Simulation summary

monoclinic In$_{2}$SnSbTe$_{4}$ [P2/m] was studied in r2SCAN+rVV10, where its unscreened plasma energy of the conduction electrons equals 3.96 eV, its minimum principal-axis bare plasma energy ħω_p,min equals 3.88 eV, its lowest plasmon excitation energy equals 14.65 eV, its negative of the ratio of the real to the imaginary part of the permittivity at 633 nm equals 0.27, its solar absorptance of an opaque sample equals 34 % and its luminous transmittance T$_{lum}$ for a 10 nm thin film equals 14 %. tetragonal Ba$_{3}$Zn$_{2}$In [P4/mmm] was studied in r²SCAN, where its unscreened plasma energy of the conduction electrons equals 4.15 eV, its minimum principal-axis bare plasma energy ħω_p,min equals 3.83 eV, its lowest plasmon excitation energy equals 8.58 eV, its negative of the ratio of the real to the imaginary part of the permittivity at 633 nm equals 0.52, its solar absorptance of an opaque sample equals 36 % and its luminous transmittance T$_{lum}$ for a 10 nm thin film equals 35 %. dhcp Pr [P63/mmc] was studied in r²SCAN, where its unscreened plasma energy of the conduction electrons equals 4.10 eV, its minimum principal-axis bare plasma energy ħω_p,min equals 3.86 eV, its lowest plasmon excitation energy equals 10.89 eV, its negative of the ratio of the real to the imaginary part of the permittivity at 633 nm equals 0.39, its solar absorptance of an opaque sample equals 32 % and its luminous transmittance T$_{lum}$ for a 10 nm thin film equals 20 %. BaAu3Zn2 [Cmcm] was studied in r²SCAN, where its unscreened plasma energy of the conduction electrons equals 3.81 eV, its minimum principal-axis bare plasma energy ħω_p,min equals 3.12 eV, its negative of the ratio of the real to the imaginary part of the permittivity at 633 nm equals 0.52, its solar absorptance of an opaque sample equals 36 %, its luminous transmittance T$_{lum}$ for a 10 nm thin film equals 29 % and its hyperbolic bandwidth equals 0.00 eV. tetragonal LaPdCuAl$_{2}$ [P4/nmm] was studied in r²SCAN, where its unscreened plasma energy of the conduction electrons equals 4.34 eV, its minimum principal-axis bare plasma energy ħω_p,min equals 3.07 eV, its lowest plasmon excitation energy equals 12.93 eV, its negative of the ratio of the real to the imaginary part of the permittivity at 633 nm equals 0.33, its solar absorptance of an opaque sample equals 36 % and its luminous transmittance T$_{lum}$ for a 10 nm thin film equals 32 %. Within r²SCAN, tetragonal La$_{4}$RuCu$_{3}$ [P4/mmm] is found to have an unscreened plasma energy of the conduction electrons of 4.13 eV, a minimum principal-axis bare plasma energy ħω_p,min of 3.26 eV, a lowest plasmon excitation energy of 10.70 eV, a solar absorptance of an opaque sample of 41 %, a luminous transmittance T$_{lum}$ for a 10 nm thin film of 25 % and a hyperbolic bandwidth of 0.00 eV. Within r²SCAN, orthorhombic LaIn [Cmcm] is found to have an unscreened plasma energy of the conduction electrons of 2.41 eV, a minimum principal-axis bare plasma energy ħω_p,min of 2.17 eV, a lowest plasmon excitation energy of 11.46 eV, a negative of the ratio of the real to the imaginary part of the permittivity at 633 nm of 0.12, a solar absorptance of an opaque sample of 40 % and a luminous transmittance T$_{lum}$ for a 10 nm thin film of 21 %. Within r²SCAN, orthorhombic Ti$_{4}$Ir$_{3}$Cu [Fmmm] is found to have an unscreened plasma energy of the conduction electrons of 3.96 eV, a minimum principal-axis bare plasma energy ħω_p,min of 3.24 eV, a lowest plasmon excitation energy of 14.09 eV, a solar absorptance of an opaque sample of 42 %, a luminous transmittance T$_{lum}$ for a 10 nm thin film of 26 % and a hyperbolic bandwidth of 0.00 eV. Within r²SCAN, FePtAu2 [P4mm] is found to have an unscreened plasma energy of the conduction electrons of 6.41 eV, a minimum principal-axis bare plasma energy ħω_p,min of 6.04 eV, a lowest plasmon excitation energy of 23.20 eV, a negative of the ratio of the real to the imaginary part of the permittivity at 633 nm of 0.43, a solar absorptance of an opaque sample of 32 % and a luminous transmittance T$_{lum}$ for a 10 nm thin film of 23 %. Within r²SCAN, monoclinic Pt$_{2}$Zn [C2/m] is found to have an unscreened plasma energy of the conduction electrons of 4.60 eV, a minimum principal-axis bare plasma energy ħω_p,min of 4.30 eV, a lowest plasmon excitation energy of 22.30 eV, a negative of the ratio of the real to the imaginary part of the permittivity at 633 nm of 0.05, a solar absorptance of an opaque sample of 36 % and a luminous transmittance T$_{lum}$ for a 10 nm thin film of 18 %. Within r²SCAN, orthorhombic Sc$_{5}$Ni$_{4}$Si$_{6}$ [Immm] is found to have an unscreened plasma energy of the conduction electrons of 2.05 eV, a minimum principal-axis bare plasma energy ħω_p,min of 1.29 eV, a lowest plasmon excitation energy of 17.42 eV, a solar absorptance of an opaque sample of 49 %, a luminous transmittance T$_{lum}$ for a 10 nm thin film of 23 % and a hyperbolic bandwidth of 0.00 eV. Within r²SCAN, tetragonal TiMoZn$_{2}$ [P4/mmm] is found to have an unscreened plasma energy of the conduction electrons of 4.31 eV, a minimum principal-axis bare plasma energy ħω_p,min of 3.09 eV, a lowest plasmon excitation energy of 16.20 eV, a solar absorptance of an opaque sample of 41 %, a luminous transmittance T$_{lum}$ for a 10 nm thin film of 17 % and a hyperbolic bandwidth of 0.00 eV. Within r²SCAN, hexagonal U$_{2}$PtAl$_{3}$ [P6$_{3}$/mmc] is found to have an unscreened plasma energy of the conduction electrons of 2.29 eV, a minimum principal-axis bare plasma energy ħω_p,min of 2.10 eV, a lowest plasmon excitation energy of 15.88 eV, a negative of the ratio of the real to the imaginary part of the permittivity at 633 nm of 0.06, a solar absorptance of an opaque sample of 41 % and a luminous transmittance T$_{lum}$ for a 10 nm thin film of 20 %. ScZrRuPd [F-43m] was studied in r²SCAN, where its unscreened plasma energy of the conduction electrons equals 5.23 eV, its lowest plasmon excitation energy equals 11.20 eV, its negative of the ratio of the real to the imaginary part of the permittivity at 633 nm equals 0.08, its solar absorptance of an opaque sample equals 42 %, its luminous transmittance T$_{lum}$ for a 10 nm thin film equals 32 % and its average interband ε₂ between 800 and 2500 nm equals 31. orthorhombic CaRuIn$_{4}$ [Cmcm] was studied in r²SCAN, where its unscreened plasma energy of the conduction electrons equals 4.13 eV, its minimum principal-axis bare plasma energy ħω_p,min equals 3.46 eV, its lowest plasmon excitation energy equals 12.00 eV, its negative of the ratio of the real to the imaginary part of the permittivity at 633 nm equals 0.39, its solar absorptance of an opaque sample equals 34 % and its luminous transmittance T$_{lum}$ for a 10 nm thin film equals 25 %. TiCrB [C2/m] was studied in r²SCAN, where its unscreened plasma energy of the conduction electrons equals 3.76 eV, its minimum principal-axis bare plasma energy ħω_p,min equals 3.47 eV, its lowest plasmon excitation energy equals 21.93 eV, its solar absorptance of an opaque sample equals 44 %, its luminous transmittance T$_{lum}$ for a 10 nm thin film equals 18 % and its hyperbolic bandwidth equals 0.00 eV.